Computed values

Q: What does RPBE give for a near-interface Si dangling bond with two O and one Si back-bonds at SiO2 on Si(001) (model 2) (0.9 Å into the amorphous SiO2 from interface 1, total charge 0, reaction: Si-H + HF → Si-F + H2) (remark: one path at one site in one model; not checked against measurements)?
A: The energy of the transition state relative to the neutral passivated site alone and HF in the gas is 1.61 eV, the energy of the final state relative to the neutral passivated site alone and HF in the gas is -1.03 eV and the reaction energy from separated reactants to separated products is -1.17 eV.

Q: What does r2SCAN+rVV10 give for a Ga DB backed by three N atoms near the interface of Si3N4 with the polar faces of GaN (0.6 Å into the GaN from interface 1, the Ga face, (0001), of GaN against Si3N4, total charge 0, reaction: Ga-H + HF → Ga-F + H2) (remark: one path at one site in one model; a doubtful saddle; no saddle lies above both ends; not checked against measurements)?
A: The energy of the transition state relative to the neutral passivated site alone and HF in the gas is 1.38 eV.

Task: estimate the HSE06 result for trivalent Si center back-bonded to two N atoms and one O atom near the Si(001)/Si2N2O interface (3.4 Å into the amorphous Si2N2O from interface 2, total charge 0, reaction: Si-H + HF → Si-F + H2) (remark: one path at one site in one model; not checked against measurements).
Answer: energy of the transition state relative to the neutral passivated site alone and HF in the gas 1.83 eV, energy of the final state relative to the neutral passivated site alone and HF in the gas -0.41 eV and reaction energy from separated reactants to separated products -0.73 eV

Q: What does RPBE give for a Si dangling bond (backed by two Si and one Ge, a model of the Pb1 centre) near the interface of SiO2 layer on Si0.75Ge0.25(001) strained to match silicon in-plane (1.0 Å into the Si0.75Ge0.25 from interface 1, total charge 0, reaction: Si-H + HF → Si-F + H2) (remark: one path at one site in one model; not checked against measurements)?
A: The energy of the transition state relative to the neutral passivated site alone and HF in the gas is 1.82 eV and the reaction energy from separated reactants to separated products is -0.58 eV.

Q: What does HSE06 give for a Si dangling bond (backed by three Si, a centre of the Pb family) near the interface of Si4O5N2 on a Si(001) substrate (0.9 Å into the Si from interface 1, total charge 0, reaction: Si-H + HF → Si-F + H2) (remark: one path at one site in one model; not checked against measurements)?
A: The energy of the transition state relative to the neutral passivated site alone and HF in the gas is 2.13 eV, the energy of the final state relative to the neutral passivated site alone and HF in the gas is 0.17 eV and the reaction energy from separated reactants to separated products is -0.51 eV.